Calculated properties

Crystal; Space group; System; Method; Remark; Result
Mo2WRu4Co; C2/m; at 2.5 GPa; DFT (PBEsol); -; electronic DOS in a window of about ±0.2 eV centered on the Fermi energy 0.860 states/eV per atom
Os2LaGe2; I4/mmm, tetragonal; -; DFT (PBEsol); without LO-TO splitting; highest phonon wavenumber at q = 0 (without LO–TO splitting) 265 cm-1
Al3CuAgNi3; Pmm2, orthorhombic; -; SevenNet-0 (machine-learned potential); -; ΔEf -0.32 eV atom⁻¹
HNiSe2; Pmn21; on the lattice of HNiS2; PBEsol+DMFT; -; calculated E_gap 0.00 eV